Simulation summary

compound  symmetry  method  cohesive energy E_coh from ACFDT-RPA [eV per atom]  experiment
B2 FeCo  -  the RPA on formation and cohesion (on r2SCAN's orbitals)  4.34  -
Fe2O3 (diiron trioxide)  C2/m, #12  the RPA on formation and cohesion (on r2SCAN's orbitals)  4.82  Fe2O3 (R-3c): cohesive energy = 4.98 eV per atom
fluorite-type CoSi2  Fm-3m  the RPA on formation and cohesion (on r2SCAN's orbitals)  4.70  cohesive energy = 341.1 kcal/mol (latent heat of sublimation)
TlZr2AsTe2  P-3m1, #164  the RPA on formation and cohesion (on r2SCAN's orbitals)  4.52  -
CrOF  P-3, #147  the RPA on formation and cohesion (on r2SCAN's orbitals)  4.76  -
Ti4Ni3Pd9  P-6m2, #187  the RPA on formation and cohesion (on r2SCAN's orbitals)  4.57  -